PBE run on Ga3NAs2 (space group P3m1), (11-20) surface, 7.5 Å film finished: ionization energy = 5.05 eV
PBEsol run on lonsdaleite (C) (space group P63/mmc), (0001) surface, 6.2 Å film, hydrogen-capped finished: ionization energy = 3.52 eV
r2SCAN run on monoclinic Y2O3 (space group C2/m, monoclinic), (100) surface, 11.3 Å thick finished: ionization energy = 5.36 eV
PBE run on GeSi5 (space group Imm2, orthorhombic), (100) surface, 3.9 Å film with H-terminated surfaces finished: ionization energy = 5.05 eV
HSE06 run on K2SiF6, (110) film, about 12 Å thick, with Br for the outermost F finished: ionization energy = 4.83 eV
PBE run on InN, thin (110)-oriented layer, approximately 11 Å thick, with Ga on the outermost In sites finished: ionization energy = 5.50 eV
PBEsol run on Zn5MgO6 (space group C2, monoclinic), (100) surface, 9.7 Å thick finished: ionization energy = 6.15 eV
r²SCAN+D3(BJ) run on Hf2SSe2Te (space group Pm), sheet, 1 layer finished: ionization energy = 5.23 eV
PBEsol run on TiHfO4 (space group P2/c, monoclinic), (001) surface, 10.1 Å thick finished: ionization energy = 6.09 eV
PBE+D3 run on ZnMg2O3 (space group Immm, orthorhombic), (001) surface, 17.9 Å thick finished: ionization energy = 4.18 eV
PBE0@PBE run on β-Si3N4 (space group P63/m, hexagonal), (0001) surface, 4.4 Å thick finished: ionization energy = 7.14 eV
PW91 run on AlN, (10-10) surface, 10.8 Å thick finished: ionization energy = 5.70 eV; vs observed: AlN (P63mc): ionisation energy = 9.5 eV (air-exposed epitaxial film, unchanged after sputter and anneal, synchrotron ARUPS)